LDA run on ordered Sb2S2.5Se0.5 (space group P1, triclinic), tin substitutional on antimony (Sn_Sb) (site 2 of 4), 1 of 12 replaced (remark: doubtful: it includes the strain energy of another functional's geometry) finished: substitution energy = -0.17 eV
PET-MAD-S 1.6 (machine-learned potential) run on RuWO5 (space group Pmma, orthorhombic), niobium substitutional on tungsten (Nb_W), 1 of 4 replaced finished: substitution energy = -1.71 eV
GGA-PBEsol run on B2 rubidium iodide, tellurium substitutional on iodine (Te_I), 1 of 16 replaced (remark: doubtful: it includes the strain energy of another functional's geometry) finished: substitution energy = 2.89 eV
r²SCAN run on Mo2S2SeTe (space group P3m1, trigonal), phosphorus substitutional on tellurium (P_Te), 1 of 4 replaced (remark: doubtful: it includes the strain energy of another functional's geometry) finished: substitution energy = 0.11 eV
r²SCAN run on Zn4TeSe3 (space group P-43m), S substituting for Te, 1 in 4 finished: substitution energy = -0.93 eV
MACE-MPA-0+D3(BJ) (machine-learned potential) run on W2MoS6 (space group P1, triclinic), vanadium substitutional on molybdenum, 1 of 4 replaced finished: substitution energy = 0.14 eV
MACE-MPA-0 (machine-learned potential) run on Nb6BiSb (space group Pm-3, cubic), tin substitutional on antimony (Sn_Sb), 1 of 4 replaced finished: substitution energy = 0.38 eV
GGA-PBEsol run on zirconium carbosulfide MAX phase, phosphorus substitutional on carbon (P_C), 1 of 8 replaced finished: substitution energy = 0.26 eV
SevenNet-l3i5 (machine-learned potential) run on Sn4S5Se2Te (space group Cm, monoclinic), phosphorus substitutional on selenium (P_Se), 1 of 4 replaced finished: substitution energy = 1.20 eV
rev-vdW-DF2 run on MoWSe4 (space group P-3m1), Sb substituting for W, 1 in 6 (remark: doubtful: it includes the strain energy of another functional's geometry) finished: substitution energy = 4.33 eV
r²SCAN run on aluminum diboride (AlB2) (space group P6/mmm, hexagonal), mercury substitutional on aluminum (Hg_Al), 1 of 8 replaced finished: substitution energy = 4.30 eV
PET-OMat-S (machine-learned potential) run on herzenbergite (tin monosulfide), bromine substitutional on sulfur (Br_S), +2.4% (100) epitaxial strain, dopant fraction 1/16 (remark: doubtful: it includes the strain energy of another functional's geometry) finished: substitution energy = -0.10 eV
LDA run on InGaPAs (space group R3m, rhombohedral), germanium substitutional on phosphorus (Ge_P), 1 of 7 replaced finished: substitution energy = 1.52 eV
MACE-MPA-0 (machine-learned potential) run on Pb5SnS3Se3 (space group P1, triclinic), bromine substitutional on sulfur (Br_S) (next to 5 Pb and 1 Sn), 1 of 6 replaced finished: substitution energy = -0.22 eV
GGA-PBEsol run on PbFCl (space group Pmmn, orthorhombic), oxygen substitutional on fluorine (O_F), -2% (100) epitaxial strain, dopant fraction 1/8 finished: substitution energy = 3.35 eV
PET-OMat-S (machine-learned potential) run on In2GaAlSb4 (space group R3m, rhombohedral), zinc substitutional on gallium (Zn_Ga), 1 of 4 replaced finished: substitution energy = 0.21 eV
MACE-MPA-0 (machine-learned potential) run on C15 yttrium dialuminide, zirconium substitutional on yttrium (Zr_Y), 1 of 8 replaced finished: substitution energy = 0.23 eV
r²SCAN run on cubic indium phosphide (space group F-43m, cubic), mercury substitutional on indium (Hg_In), 1 of 16 replaced (remark: doubtful) finished: substitution energy = 1.77 eV
GGA-PBE run on In2AlAsSb2 (space group Imm2, orthorhombic), germanium substitutional on aluminum (Ge_Al), in-plane biaxial strain of -4.5%, (001)-oriented ({001} in the tetragonal setting), 1 of 5 sites doped (remark: doubtful) finished: substitution energy = 1.03 eV
GGA-PBEsol run on Al3B2P5 (space group Cm, monoclinic), sulfur substitutional on phosphorus (S_P) (next to 1 Al and 3 B), 1 of 15 replaced (remark: doubtful: it includes the strain energy of another functional's geometry) finished: substitution energy = 0.51 eV
SevenNet-l3i5 (machine-learned potential) run on FePt2Co (space group P4/mmm, tetragonal), gallium substitutional on iron (Ga_Fe), 1 of 8 replaced finished: substitution energy = -1.21 eV
WC run on Hf3Nb3Al2C4 (space group P-3m1), Si substituting for C (next to 6 Nb), 1 in 12 (remark: doubtful: it includes the strain energy of another functional's geometry) finished: substitution energy = 2.43 eV
GGA-PBE run on ScNbIr6B (space group F-43m), Ta substituting for Nb, 1 in 4 finished: substitution energy = -0.23 eV
LDA run on δ-AuSn (space group P63/mmc), Pb substituting for Sn, 1 in 16 finished: substitution energy = 0.27 eV